Simulation summary

When triclinic chromium vanadium oxide (Cr2VO7) (P1, No. 1) is calculated with r2SCAN+U, the highest magnetic moment on any atom is 2.27 μB, the Js is 0.00 T and the ferromagnetic stabilization energy relative to the lowest competing magnetic order is -2 meV per magnetic atom. We ran r2SCAN on cubic magnesium molybdate (MgMoO4) (F-43m, No. 216) and found that its density is 1.97 g cm⁻³, its E_compound − E_competing phases is 69 meV/atom and its cohesive energy (E_coh) is 5.54 eV per atom. When monoclinic bismuth cadmium iodide (BiCd2I7) (C2, No. 5) is calculated with r2SCAN+rVV10, the atomic volume is 47.8 Å3/atom. When cubic TlSbO3 (Fd-3m, No. 227) is calculated with r2SCAN+rVV10, the magnetization M is 0.00 μ_B/atom. When tetragonal magnesium vanadium oxide (Mg2VO4) (I4_1/amd, No. 141) is calculated with r2SCAN+U (remark: the magnetic order is undecided), the highest magnetic moment on any atom is 0.76 μB, the Js is 0.16 T and the ferromagnetic stabilization energy relative to the lowest competing magnetic order is 0.0 meV per magnetic atom. When monoclinic nickel tetrafluoride (NiF4) (C2/m, No. 12) is calculated with r2SCAN, the density is 3.84 g cm⁻³ and the cohesive energy (E_coh) is 3.15 eV per atom. When hexagonal intermetallic Ta2CoBe3 (P6_3/mmc, No. 194) is calculated with r2SCAN, the modulus of rigidity is 121 GPa and the tensile modulus is 297 GPa. We ran r2SCAN+rVV10 on tetragonal CuPN2 (I-42d, No. 122) and found that its modulus of rigidity is 108 GPa and its tensile modulus is 280 GPa. When triclinic sodium rhenium oxide (NaReO3) (P-1, No. 2) is calculated with r2SCAN, the ΔEf is -1.74 eV per atom. We ran HSE06 on orthorhombic K4Sb2S7 (Fmm2, No. 42) and found that its calculated bandgap is 2.73 eV. When double perovskite Ca2NaIO6 is calculated with r2SCAN, the atomic volume is 12.7 Å3/atom. When KLi(ClO4)2 (P-3) (compare: mixture) is calculated with LDA against the same mixture, the formation energy with respect to competing phases (LDA) is -91 meV/atom. When trigonal tantalum vanadium iodide (TaVI6) (P-31m, No. 162) is calculated with r2SCAN+rVV10 (remark: the magnetic order is undecided), the highest magnetic moment on any atom is 2.44 μB, the Js is 0.00 T and the ferromagnetic stabilization energy relative to the lowest competing magnetic order is -1 meV per magnetic atom. When Li2CoBe2 (I4/mmm) is calculated with r2SCAN, the ΔEf is -0.03 eV per atom. We ran HSE06 with spin-orbit coupling on tetragonal sodium platinum hydride (Na2PtH4) (I4/mmm, No. 139) and found that its calculated bandgap is 2.96 eV. When orthorhombic cesium copper nickel fluoride (CsCuNiF6) (Imma, No. 74) is calculated with r2SCAN, the density is 4.67 g cm⁻³, the cohesive energy (E_coh) is 3.90 eV per atom and the total density of states (TDOS) at EF is 0.217 per eV per atom. When monoclinic iron palladium chloride (FePdCl6) (C2, No. 5) is calculated with r2SCAN+U+rVV10, the atomic volume is 23.3 Å3/atom. We ran PBEsol on trigonal Eu2O2S (P-3m1, No. 164) and found that its PBEsol Eg of the non-f bands at the Hubbard-I valence is 2.8 eV. We ran PBE on cubic magnesium rhodium hydride (MgRh7H2) (Fm-3m, No. 225) (element: H) and found that its average hydrogen binding energy Eb is 0.09 eV per atom, its volume change upon hydrogen uptake relative to the hydrogen-free structure is 4.7 %, its E_hull of the fully H-depleted phase (that phase excluded from the hull) is -13 meV/atom, its magnitude of the volume expansion relative to the H-free host is 4.7 % and its binding energy averaged over the H atoms is 0.09 eV. When BeH2 (C222) is calculated with HSE06, the magnetization M is 0.00 μ_B/atom. When trigonal Ta6Ti3C7Br2 (P3m1, No. 156) is calculated with r2SCAN, the ΔEf is -0.89 eV per atom. When tetragonal silver gallium tin selenide (AgGaSnSe4) (I-4, No. 82) is calculated with r2SCAN+rVV10, the magnetization M is 0.00 μ_B/atom. When cubic sodium thallium gallium fluoride (NaTl2GaF6) (Fm-3m, No. 225) is calculated with r2SCAN+rVV10, the density is 7.05 g cm⁻³, the E_compound − E_competing phases is -40 meV/atom and the cohesive energy (E_coh) is 4.07 eV per atom. We ran r2SCAN with spin-orbit coupling, self-consistent on cubic MnPb2TeO6 (Fm-3m, No. 225) and found that its magnetic anisotropy constant K (r²SCAN, self-consistent) is -0.11 MJ/m³ and its magnetocrystalline anisotropy energy (MAE) per magnetic atom from self-consistent r²SCAN calculations is -0.087 meV. We ran r2SCAN on Tl2CdHfSe4 (I-42m) and found that its high-frequency dielectric constant ε∞ (r2SCAN) is 7.91. We ran r2SCAN on LaMn3Ti4O12 (Im-3) (remark: the magnetic order is undecided) and found that its Js is 0.27 T, its magnitude of the spin polarization at the Fermi level is 3 % and its ferromagnetic stabilization energy relative to the lowest competing magnetic order is -5 meV per magnetic atom. We ran r2SCAN+rVV10 on KMo2Br7 (Cmcm) and found that its atomic volume is 29.8 Å3/atom. When SrNiCuGe2 (I-4m2) is calculated with r2SCAN, the ΔEf is -0.44 eV per atom. When cubic CuSeS (P2_13, No. 198) is calculated with vdW-DF3-opt2, the density is 5.50 g cm⁻³, the E_compound − E_competing phases is 28 meV/atom and the total density of states (TDOS) at EF is 0.56 per eV per atom. We ran r2SCAN+rVV10 on cubic tungsten trioxide (WO3) (I23, No. 197) and found that its magnetization M is 0.00 μ_B/atom. We ran r2SCAN on orthorhombic barium cobalt niobium oxide (Ba4CoNbO8) (Cmmm, No. 65) and found that its atomic volume is 15.8 Å3/atom. We ran PBE on monoclinic lithium tungsten oxide (Li2W3O10) (C2, No. 5) and found that its calculated Eg^dir is 3.66 eV.